We ran RPBE + defect scattering theory on off-center H on Si's site in CoSi (P213) (remark: not checked against measurements; only the initial slope, as a whole at.% may add far less; may not be converged with the cell's size; it's magnetic in only some functionals) and found that its specific residual resistivity (dilute limit) is 1010 μΩ cm per at.%. When the splitting of cyclo[CH2CH2CH2CHCH2CH2CHCH] into cycloocta-1,5-diene and atomic hydrogen on rhodium (211) (all species adsorbed) (cod: 1,5-cyclooctadiene) is calculated with harmonic transition-state theory on rev-vdW-DF2 (remark: this method missed its lab check on barriers), the lg(k_fwd/s⁻¹) at 200 °C is 11.1, the lg(k_fwd/s⁻¹) at 300 °C is 11.6, the lg(k_fwd/s⁻¹) at 400 °C is 11.9 and the log10 of the reverse rate constant in s⁻¹ at 300 °C, per site at unit coverages is 6.3. When the Pt(In) defect in InP is calculated with HSE06, the d_NN(Pt–P) at q = +1 is 2.32 angstrom, the distance of the Pt atom from the lattice site, charge +1 is 0.17 angstrom, the d_NN(Pt–P) at q = 0 is 2.34 angstrom, the distance of the Pt atom from the lattice site, charge 0 is 0.12 angstrom, the d_NN(Pt–P) at q = -1 is 2.32 angstrom and the distance of the Pt atom from the lattice site, charge -1 is 0.03 angstrom. We ran r2SCAN+rVV10 on a lone W adatom on W(110) capped with one pseudomorphic Nb monolayer (remark: not checked against measurements; functionals disagree on its spin; the added element's arrangement is assumed) and found that its minimum activation energy for surface diffusion by hopping is 0.433 eV. When 12.5 cat.% Ce-doped ZrO2 in the antipolar o-phase (Pbca) with the dopant atoms progressively filling adjoining cation layers perpendicular to the b direction of the ferroelectric cell (Zr28Ce4O64 supercell, zero stress) is calculated with r2SCAN+rVV10, the effective coordination number of cerium is 6.8, the average first-shell bond length of Ce is 2.274 angstrom, the effective coordination number of zirconium is 6.8, the average first-shell bond length of Zr is 2.154 angstrom, the effective coordination number of oxygen is 3.4 and the average first-shell bond length of O is 2.163 angstrom. We ran rev-vdW-DF2 on r2SCAN+rVV10 geometries on single Mo atom on S-deficient freestanding monolayer GaS, one S atom removed from the top surface (remark: not checked against measurements; a trap on the path costs more to leave; from below, a trap on the path costs more to leave; assumes that the spin changes freely) and found that its permeation barrier through the sheet from the upper side, relative to the adsorption site where the atom lands is 2.04 eV and its penetration barrier from below, relative to the landing site is 0.35 eV. When the N dopant at the O site of amorphous In-Zn-O with cation ratio In:Zn = 5:1 (O site, pre-defect bonds 1.97/2.01 Å to Zn and 2.16/2.18 Å to In, E_F = E_C, vs. ½N2 and ½O2) is calculated with r2SCAN (remark: a learned potential made the glass; not checked against measurements, and a related check on crystals missed; one site in one model), the ΔE_f (charge -1) is 4.60 eV. When the P(Al) defect in α-Al2O3 (No. 167) (charge +1, spin 1/2, about C3 symmetry, nucleus: Al with 6 O at 1.84 to 1.96 Å, 3.17 Å from the atom with the most spin, mean of 3 alike) is calculated with DD-PBE0 on HSE06 geometries (remark: this charge is never the stable one), the quadrupole coupling constant C_Q(²⁷Al) is 4.47 MHz and the atomic spin population (Voronoi partitioning) is 0.002 electrons.